r2SCAN meta-GGA gives AlFeMnTi (space group F-43m) a density of 5.60 g/cm³, an energy above competing phases of 5 meV/atom, a cohesive energy of 4.35 eV/atom and a states at Fermi level of 0.43 per eV per atom. r2SCAN meta-GGA predicts that Cu₄HfMg (space group F-43m) has a volume of 14.1 Å³/atom. r2SCAN meta-GGA gives LiReO4 (space group P63mc) a bulk modulus of 23 GPa. r2SCAN meta-GGA gives GaMn₂Ti (space group Fm-3m) a shear modulus of 57 GPa and a Young's modulus of 141 GPa. spin-polarised G0W0@HSE06 predicts that Cu₃HgMnO₆Sb (space group P1) has a margin from the conduction edge up to the lowest empty d level by G0W0 from HSE06 of 4.73 eV. r²SCAN+rVV10 gives NiSc₂Se₅ (space group P-3) a volume of 22.3 Å³/atom. r²SCAN+rVV10 gives AuHg₂Rh₃Y₂ (space group Pmmm) a volume of 18.1 Å³/atom. r²SCAN+rVV10 gives AuCuSe (space group P2₁) (spin-paired calculation) an energy of formation of -0.05 eV/atom. r2SCAN meta-GGA predicts that the (101) surface of YFeC (space group P42/mmc) has a work function of 3.02 eV. vdW-DF3-opt2 predicts that S₂Sb₂Te (space group R3m) has a net moment of 0.00 μB/atom. r²SCAN+U gives FeLaO₆VY (space group P2₁) a net moment of 0.30 μB/atom. r2SCAN meta-GGA predicts that Ag₂AlBO₄ (space group P-42m) has a calculated band gap of 1.30 eV. r2SCAN meta-GGA gives the (114) face of AsGe₂In (space group I-42d) a surface energy of 0.65 J/m2. r2SCAN meta-GGA predicts that the (106) face of CoFe₃Lu₂Si₄ (space group P4/nmm) has a surface energy of 1.74 J/m2. r2SCAN meta-GGA predicts that LaGa3O6 (space group C2/c) has a net moment of 0.00 μB/atom. HSE06 hybrid DFT gives AtCrSe (space group Pmmn) a calculated least direct gap of 0.74 eV. r²SCAN+U gives Fe₃Mo₂O₁₁Rb (space group P321) a shear modulus of 19 GPa and a Young's modulus of 48 GPa. r2SCAN meta-GGA predicts that KClO3 (space group P3m1) has an energy of formation of -0.77 eV/atom. Measurements on KClO3 (P21/m) find a formation enthalpy of -397.73 kJ/mol (298.15 K). r²SCAN+rVV10 predicts that AlSb₂Zr₂ (space group P-4c2) has an energy of formation of -0.35 eV/atom. r²SCAN+U gives F₆KMn₂ (space group Fm-3m) a shear modulus of 37 GPa and a Young's modulus of 97 GPa. G0W0@r²SCAN (with r²SCAN's spin-orbit coupling added) predicts that Y3Sc2Al3O12 (space group Ia-3d) has a calculated least direct gap by G0W0 with spin-orbit coupling of 7.05 eV and a calculated excess of the least direct gap over the band gap by G0W0 with spin-orbit coupling of 0.00 eV. DFT (PBEsol) gives Sc2ZrFe4Ru2Sb3 (space group I4/mmm) a volume of 14.8 Å³/atom. r²SCAN+rVV10 gives Sc₂Te₅V (space group P-1) (remark: the magnetic order is undecided) a net moment of 0.00 μB/atom. HSE06 under pressure (with r²SCAN's cells and pressures) predicts that Cd₂O₇PV (space group P2₁) has a least direct HSE06 gap's slope with the logarithm of the volume of -0.82 eV. r2SCAN meta-GGA predicts that VMnC (space group Pmn21) has a density of 6.32 g/cm³, a cohesive energy of 5.45 eV/atom and a states at Fermi level of 0.566 per eV per atom. r²SCAN+rVV10 predicts that GeNb₂O₇ (space group P1) has an energy of formation of -2.56 eV/atom. r2SCAN meta-GGA gives Y2Sc3Ni3 (space group Pccn) a density of 5.06 g/cm³, an energy above competing phases of 53 meV/atom, a cohesive energy of 4.58 eV/atom and a states at Fermi level of 0.76 per eV per atom. r2SCAN meta-GGA gives the (110) face of Nb₂Tc (space group I4/mmm) a work function of 4.37 eV. r2SCAN meta-GGA gives Tl2Ge2S5 (space group C2/c) a bulk modulus of 17 GPa. r²SCAN+U+rVV10 predicts that O₄Pb₃Ti (space group Pmc2₁) has a net moment of 0.00 μB/atom. r²SCAN+rVV10 predicts that V3Tc3MnRu (space group P4mm) has a density of 9.26 g/cm³, an energy above competing phases of 22 meV/atom, a cohesive energy of 5.96 eV/atom and a states at Fermi level of 0.61 per eV per atom. the learned potential PET-MAD, at its own relaxed structure and not DFT's predicts that AuBaInO₄ (space group C2/m) has a volume in a learned potential, at its own relaxed structure of 19.10 Å³ per atom, a formation energy in a learned potential, at its own relaxed structures of -1.630 eV per atom and an energy above rivals in a learned potential, at its own relaxed structures of 71 meV per atom.